Simulation summary

A sheet of tetragonal SnNi5Se2 (space group I4/mmm) (number of layers: 1) was studied in DFT (r2SCAN) (remark: doubtful: it includes the strain energy of another functional's geometry), where its formation energy equals -0.3 eV per atom.